Computed values

compound  symmetry  system  theory  remark  result  lab value
MnFe3PtNi3  Imm2  -  GGA-PBEsol  -  cell parameter a 3.561 angstrom; unit cell dimension b 3.585 angstrom; lattice parameter c 14.39 angstrom  -
rhombohedral Ba3NiO4  R-3c  Ge at the Ni position, on 1 of 4 sublattice sites  HSE  -  cell parameter a 7.801 angstrom; lattice parameter c 16.99 angstrom; mean distance between the dopant and its 3 nearest neighbours 1.849 angstrom; change in average atomic volume 1.196 %  -
tetragonal Sc2Rh4Cu2B  I4/mmm  -  r²SCAN  -  cell parameter a 5.719 angstrom; lattice parameter c 7.481 angstrom  -
monoclinic In3Ga2AlSb6  Pm  -  r²SCAN  -  cell parameter a 7.791 angstrom; unit cell dimension b 4.486 angstrom; lattice parameter c 10.98 angstrom  -
tetragonal nickel aluminum oxide (NiAl2O4)  I4_1/amd  Sc at the Ni position, on 1 of 4 sublattice sites  GGA-PBEsol  -  cell parameter a 5.807 angstrom; lattice parameter c 7.946 angstrom; mean distance between the dopant and its 4 nearest neighbours 1.969 angstrom; change in average atomic volume 2.017 %  -
orthorhombic ordered MgS0.25Se0.75  Pmn2_1  Te at the S position, on 1 of 8 sublattice sites  HSE  -  cell parameter a 8.389 angstrom; unit cell dimension b 7.266 angstrom; lattice parameter c 6.751 angstrom; mean distance between the dopant and its 4 nearest neighbours 2.734 angstrom; change in average atomic volume 1.246 %  -
L12 MnPt3  Pm-3m  Si substituting for Mn, 1 in 8  r²SCAN  -  cell parameter a 3.905 angstrom; mean distance between the dopant and its 12 nearest neighbours 2.742 angstrom; change in average atomic volume -0.244 %  -
cubic Li3BaNb4O12  Im-3  Ga at the Li position, on 1 of 6 sublattice sites  r²SCAN  -  cell parameter a 7.800 angstrom; mean distance between the dopant and its 4 nearest neighbours 2.425 angstrom; change in average atomic volume 3.114 %  -
monoclinic ordered Hf0.25Zr0.5Ti0.25O2  C2/m  F at the O position (next to 1 Hf and 2 Zr), on 1 of 24 sublattice sites  r²SCAN  -  cell parameter a 9.592 angstrom; unit cell dimension b 6.389 angstrom; lattice parameter c 4.816 angstrom; mean distance between the dopant and its 3 nearest neighbours 2.200 angstrom; change in average atomic volume 1.149 %  -
rutile tungsten dioxide  -  -  r²SCAN  -  cell parameter a 4.966 angstrom; lattice parameter c 2.674 angstrom; ρ 10.87 g/cc; average distance from each atom to its closest neighbor 1.965 angstrom; shortest interatomic contact 1.965 angstrom  WO2 (monoclinic, P21/c): density 10.8 g/cm³ (298 K)
trigonal ZrNb2WN4  P3m1  Mo at the Nb position (site 1 of 2), on 1 of 8 sublattice sites  r²SCAN  -  cell parameter a 2.966 angstrom; lattice parameter c 11.31 angstrom; mean distance between the dopant and its 6 nearest neighbours 2.180 angstrom; change in average atomic volume -0.352 %  -
monoclinic ordered In0.6Ga0.4P  C2  -  r²SCAN  -  cell parameter a 12.74 angstrom; unit cell dimension b 5.727 angstrom; lattice parameter c 9.018 angstrom  -
orthorhombic Ca2Ga2O5  Ima2  C at the O position (4-fold site), on 1 of 20 sublattice sites  HSE  -  cell parameter a 14.61 angstrom; unit cell dimension b 5.580 angstrom; lattice parameter c 5.416 angstrom; mean distance between the dopant and its 2 nearest neighbours 1.967 angstrom; change in average atomic volume 1.312 %  -
trigonal In5AlAs4Sb2  P3m1  -  r²SCAN  -  cell parameter a 4.359 angstrom; lattice parameter c 21.66 angstrom  -
GaS  Pnnm  P substituting for S, 1 in 16  r²SCAN  -  cell parameter a 5.422 angstrom; unit cell dimension b 9.101 angstrom; lattice parameter c 3.665 angstrom; mean distance between the dopant and its 3 nearest neighbours 2.332 angstrom; change in average atomic volume -0.989 %  -
tetragonal Mg2TiSn  P4/mmm  -  r²SCAN  -  cell parameter a 4.228 angstrom; lattice parameter c 4.416 angstrom  -
tetragonal ordered In0.25Ga0.25Al0.5P  P-4m2  -  r²SCAN  -  cell parameter a 3.939 angstrom; lattice parameter c 22.35 angstrom  -
tetragonal NbRu3  I4/mmm  Ir at the Ru position (site 2 of 2), on 1 of 24 sublattice sites  r²SCAN  -  cell parameter a 3.858 angstrom; lattice parameter c 7.830 angstrom; mean distance between the dopant and its 12 nearest neighbours 2.747 angstrom; change in average atomic volume 0.090 %  -
rhombohedral ordered Mg0.5Zn0.5Al2O4  R3m  F at the O position (next to 2 Al, 1 Mg and 1 Zn), on 1 of 16 sublattice sites  r²SCAN  -  cell parameter a 5.737 angstrom; lattice parameter c 14.37 angstrom; mean distance between the dopant and its 4 nearest neighbours 2.076 angstrom; change in average atomic volume 2.743 %  -
δ-WN  P-6m2  Re substituting for W, 1 in 18  r²SCAN  -  cell parameter a 2.840 angstrom; lattice parameter c 2.945 angstrom; mean distance between the dopant and its 6 nearest neighbours 2.376 angstrom; change in average atomic volume 1.087 %  -
tetragonal dizirconium silicide (Zr2Si)  I4/mcm  Re at the Si position, doped with 25% rhenium  r²SCAN  -  cell parameter a 6.637 angstrom; lattice parameter c 5.348 angstrom; mean distance between the dopant and its 10 nearest neighbours 2.802 angstrom; change in average atomic volume 1.185 %  -
cubic Mn2RhGa  F-43m  Ge at the Ga position, on 1 of 8 sublattice sites  GGA-PBEsol  not the ground state; doubtful  cell parameter a 5.847 angstrom; mean distance between the dopant and its 8 nearest neighbours 2.517 angstrom; change in average atomic volume -5.378 %  -
NaBaTa2O6  C2/m  C substituting for O (site 2 of 2), 1 in 18  r²SCAN  -  cell parameter a 8.027 angstrom; unit cell dimension b 8.145 angstrom; lattice parameter c 4.024 angstrom; mean distance between the dopant and its 2 nearest neighbours 1.981 angstrom; change in average atomic volume 0.974 %  -
TlTaF6  R-3  Cd substituting for Tl, 1 in 4  GGA-PBEsol  -  cell parameter a 6.052 angstrom; lattice parameter c 16.46 angstrom; mean distance between the dopant and its 6 nearest neighbours 2.600 angstrom; change in average atomic volume -4.677 %  -
tetragonal ScMnRh2  P4/mmm  Pt at the Rh position, on 1 of 16 sublattice sites  r²SCAN  -  cell parameter a 4.388 angstrom; lattice parameter c 3.164 angstrom; mean distance between the dopant and its 8 nearest neighbours 2.730 angstrom; change in average atomic volume 0.414 %  -
hexagonal SrAl2P2  P6_3/mmc  -  r²SCAN  -  cell parameter a 3.901 angstrom; lattice parameter c 17.28 angstrom  -
trigonal ordered W0.5Mo0.5CuAl4  P312  Ga at the Al position (next to 6 Al, 3 Cu and 3 W), on 1 of 24 sublattice sites  r²SCAN  -  cell parameter a 4.888 angstrom; lattice parameter c 8.509 angstrom; mean distance between the dopant and its 12 nearest neighbours 2.763 angstrom; change in average atomic volume 0.026 %  -
argutite (germanium oxide)  -  Ir at the Ge position, on 1 of 16 sublattice sites  r²SCAN  -  cell parameter a 4.417 angstrom; lattice parameter c 2.893 angstrom; mean distance between the dopant and its 6 nearest neighbours 1.968 angstrom; change in average atomic volume 1.071 %  -
monoclinic lithium nitrate (LiNO3)  C2/c  F at the O position, on 1 of 18 sublattice sites  r²SCAN  -  cell parameter a 8.050 angstrom; unit cell dimension b 4.753 angstrom; lattice parameter c 5.671 angstrom; mean dopant–nearest-neighbour distance 1.838 angstrom; change in average atomic volume 2.158 %  -
hexagonal Mg4IrRhGe2  P-6m2  -  r²SCAN  -  cell parameter a 4.266 angstrom; lattice parameter c 8.778 angstrom  -
tetragonal USbTe  P4/nmm  Se at the Te position, on 1 of 8 sublattice sites  GGA-PBEsol  -  cell parameter a 4.232 angstrom; lattice parameter c 8.775 angstrom; mean distance between the dopant and its 5 nearest neighbours 3.028 angstrom; change in average atomic volume -1.306 %  -
monoclinic ordered ZnSnAs1.5Sb0.5  C2  Au at the Zn position, on 1 of 8 sublattice sites  r²SCAN  -  cell parameter a 13.44 angstrom; unit cell dimension b 5.965 angstrom; lattice parameter c 5.973 angstrom; mean distance between the dopant and its 4 nearest neighbours 2.558 angstrom; change in average atomic volume 0.416 %  -